DFT results

MACE-MPA-0 (machine-learned potential) run on FeAgF4 (space group Cmmm), uniaxial strain ε = -0.5% along [100] finished: elastic strain energy = 0.132 meV/atom, longitudinal stress in uniaxial tension (+) or compression (−) = -0.553 GPa
PBE run on TiZrBa2O6 (space group P4/mmm), biaxial ε_∥ = -1.6%, (110) plane finished: elastic strain energy = 7.763 meV/atom, average of the two in-plane principal stresses (tension taken as positive) = -5.497 GPa